Simulation summary

compound, symmetry, system, method, calculated band gap [eV]
ordered CdS0.25Se0.75, Pm, "biaxial ε∥ = -0.8%, (001) plane", r²SCAN, 1.16